Simulation summary

1. ordered In0.75Ga0.25Te (space group #156): PBE+D3(BJ) average volume per atom 33 Å3/atom
2. PVO3 (space group P4mm), at 5 GPa: RPBE electronic density of states near the Fermi level (within about 0.2 eV) 0.376 states/eV per atom, spin polarization near EF 52.59 %, highest spin moment of any atom 0.789 μB
3. Nb3Sb (space group Pm-3n): DFT-PBE lattice parameter along the a axis 5.285 Å, density 9.011 g/cm^3, mean nearest-neighbour (NN) spacing 2.720 Å, shortest Sb–neighbor distance in the first coordination shell 2.954 Å, longest Sb bond length in the first coordination shell 2.954 Å [experiment: a = 5.262 Å (A15), density = 9.126 g/cm³ (β-W)]
4. RhCo (space group #187): DFT-PBEsol electronic density of states near the Fermi level (within about 0.2 eV) 1.200 states/eV per atom, mean Fermi velocity ⟨vF⟩ 3.388 10⁵ m/s, spin polarization near EF -12.67 %, highest spin moment of any atom 1.890 μB